Calculated properties

Compound & Symmetry & Method & Remark & Alloy formation enthalpy from the I$\bar{4}$2d parent compounds ZnCN$_{2}$ and ZnCP$_{2}$ [meV per atom] \\
\hline
orthorhombic ZnCPN & #43 & BLYP & doubtful: it includes the strain energy of another functional's geometry & 34.16 \\